Computed values

1. rhombohedral SrMg2Rh (R3m), neutral antisite Rh on the Mg sublattice (site 2 of 2), 32-atom cell, from the pure elements: DFT (PBEsol) formation energy E_f 0.49 eV
2. Hf6PtP2 (P-62m), (10-10) surface, 19.0 Å film: MS-B86bl computed band gap 0.00 eV
3. trigonal Sc3Pt2 (P-3m1): SevenNet-l3i5 (machine-learned potential) mean atomic volume 21.1 A^3/atom
4. La3PtCu (C2/m): SG4 (remark: doubtful: it includes the strain energy of another functional's geometry) ΔEf -0.43 eV per atom